First-principles data

formula, symmetry, method, result
cubic perovskite rubidium cobalt trifluoride, -, HSE, computed smallest valence-to-conduction band separation at the same k-point 5.13 eV
Zn4CsP3, "P4/mmm, tetragonal", HSE, computed smallest valence-to-conduction band separation at the same k-point 0.89 eV; computed Eg^SOC 0.87 eV
C4H16N2O8S2Zn, C2/m, HSE, computed smallest valence-to-conduction band separation at the same k-point 6.86 eV; computed Eg^SOC 6.83 eV
C10H13NO5, "P-1, triclinic", HSE, computed smallest valence-to-conduction band separation at the same k-point 5.54 eV; computed Eg^SOC 5.45 eV